## CsMo3S3 [P63/m]
optB86b-vdW results
net spin moment: 0.0 μB/atom